Ti₃Nb₂Cr₂ (space group C2/m), cell parameters taken from Ti₃Nb₂Mo₂ | r²SCAN-L | density of electronic states g(E) within roughly 0.2 eV on either side of the Fermi level: 1.490 states/eV per atom